DFT results

PtPdNb<sub>6</sub> (space group Pm-3, cubic) by r2SCAN meta-GGA => D(E<sub>F</sub>) with spin-orbit interaction 1.04 per eV per atom
Ir<sub>3</sub>MnNp<sub>2</sub> (space group R-3m, rhombohedral) by r2SCAN meta-GGA => D(E<sub>F</sub>) with spin-orbit interaction 1.15 per eV per atom
Sc2CoNi3Si4 (space group P-4m2) by r2SCAN meta-GGA => d(log moment)/d(log volume) 4.53, bulk modulus B 157 GPa
Ag<sub>2</sub>Ca<sub>4</sub>O (space group I4/mmm, tetragonal) by r2SCAN meta-GGA => luminous transmittance T<sub>lum</sub> for a 10 nm thin film 57 %, hyperbolic spectral bandwidth Δ(ħω) 0.00 eV, average interband contribution to Im(ε) in the 800–2500 nm range 26
InIrZr<sub>2</sub> (space group P4/mmm, tetragonal) by r2SCAN meta-GGA => electronic density of states at the Fermi level N(E<sub>F</sub>) 0.56 per eV per atom
ZnCe<sub>2</sub>BaP<sub>4</sub> (space group Cmcm, orthorhombic) by r2SCAN+rVV10 => atomic volume 25 Å³ per atom
Mg2Ni3Rh (space group P63/mmc) by r2SCAN meta-GGA => hyperbolic spectral bandwidth Δ(ħω) 0.00 eV, average interband contribution to Im(ε) in the 800–2500 nm range 49
Ga<sub>3</sub>MnSc<sub>2</sub> (space group Fmmm, orthorhombic) by r2SCAN meta-GGA => heat of formation -0.6 eV per atom
Rh3TbC (space group Pm-3m, no. 221) by r2SCAN meta-GGA => unscreened Drude plasma energy 2.19 eV, lowest bulk plasmon energy 7.70 eV, solar-weighted absorptance of an optically thick sample 48 %, luminous transmittance T<sub>lum</sub> for a 10 nm thin film 16 %, average interband contribution to Im(ε) in the 800–2500 nm range 23
HgNa<sub>4</sub>P<sub>2</sub> (space group R-3m, rhombohedral) by r2SCAN+rVV10 shifted to the HSE06 gap => calculated onset–gap separation (E<sub>onset</sub> − E<sub>gap</sub>) 0.48 eV, photon energy at which the direct absorption coefficient reaches 10 μm⁻¹ 2.65 eV, absorption coefficient at 589 nm from direct transitions 1.2 per μm, ideal solar cell efficiency for a 0.5 μm thick absorber with direct absorption only 15.3 %
Na<sub>3</sub>PrB<sub>2</sub>O<sub>6</sub> (space group P2<sub>1</sub>/c, monoclinic) by r2SCAN meta-GGA (remark: 4f levels left out) => energy above the convex hull 0.0 meV per atom, volumetric mass density 3.65 g/cc
PuFeHgO<sub>6</sub> (space group P-31c, trigonal) by r2SCAN+U => E<sub>VBM</sub> − E<sub>VBM</sub>(opposite spin) 0.15 eV, E<sub>CBM</sub>(opposite spin) − E<sub>CBM</sub> 0.33 eV
Rb2PaI5Cl (space group I4mm) by r2SCAN+rVV10 => abs(C<sub>Q</sub>) for Cl 1.37 MHz, highest Cl NQR frequency 0.686 MHz
CrGaF<sub>4</sub> (space group C2/c, monoclinic) by r2SCAN+U => max. atomic-sphere spin moment m<sub>s</sub> 2.40 μB, mean spin splitting ⟨ΔE<sub>s</sub>⟩ of the filled bands (topmost 1 eV) 0.078 eV, avg. spin splitting (CBM to CBM + 1 eV) 0.039 eV, E(best non-AM order) − E(best AM order) -0.1 meV per magnetic atom
C<sub>4</sub>H<sub>6</sub>FKN<sub>2</sub>O<sub>6</sub>S (space group P-1, triclinic) by r2SCAN+rVV10 => stiffness coefficient c<sub>45</sub> -3.9 GPa, stiffness coefficient c<sub>46</sub> -0.8 GPa, stiffness coefficient c<sub>56</sub> 1.3 GPa
full-Heusler VMn<sub>2</sub>Si by r2SCAN meta-GGA => bulk modulus B 255 GPa
C<sub>12</sub>H<sub>13</sub>Br<sub>2</sub>N<sub>3</sub>Pd (space group P-1, triclinic) by r2SCAN+rVV10 => atomic volume 11 Å³ per atom
Ni6CuGa5 (space group Cmmm) by r2SCAN meta-GGA => occupation n_3d per Ni atom 8.9, mean energy of the filled nickel 3d states measured from the Fermi level -2.10 eV, occupation n_3d per Cu atom 9.7, mean energy of the filled copper 3d states measured from the Fermi level -3.07 eV, occupation n_4s per Ga atom 1.1, mean energy of the filled gallium 4s states measured from the Fermi level -7.77 eV
BaZn2Al6 (space group P4/mmm) by r2SCAN meta-GGA => mean atoms-in-molecules (AIM) basin volume for Ba 26.8 Å³, mean atoms-in-molecules (AIM) basin volume for Zn 22.3 Å³, mean atoms-in-molecules (AIM) basin volume for Al 17.9 Å³
CuGa2(SeO3)4 (space group P21/c) by r2SCAN+rVV10 => heat of formation -1.2 eV per atom
WO<sub>3</sub> (space group Im-3, cubic) by r2SCAN+SOC => electronic band gap at the r2SCAN+SOC level 1.09 eV; vs lab value: WO3 (phase not stated): band gap = 2.8 eV (orthorhombic)
ThLi<sub>2</sub>Rb<sub>2</sub>O<sub>4</sub> (space group C2/m, monoclinic) by r2SCAN meta-GGA => occupation n_2p per O atom 5.1, normalized first moment of the occupied O 2p projected density of states about the VBM -1.23 eV
In<sub>4</sub>Zn<sub>2</sub>Sc<sub>3</sub> (space group C2/m, monoclinic) by r2SCAN meta-GGA => imaginary part of the dielectric constant due to interband transitions at 3 eV 19, imaginary part of the dielectric constant due to interband transitions at 5 eV 7.4
CrCaF<sub>6</sub> (space group R-3, rhombohedral) by HSE06 hybrid DFT => calculated minimum vertical gap between the valence and conduction bands 3.35 eV